- LiAuS2 (space group C2/m), (010) surface, 12.4 Å film: HSE06 (remark: doubtful: two programs disagree under PBEsol) separation of the film's two opposite outermost atomic planes 11.15 Å
- Ba2MgH6 (space group Fm-3m), (111) surface, 4.6 Å film: HSE06 separation of the film's two opposite outermost atomic planes 2.077 Å, smallest interatomic separation 1.952 Å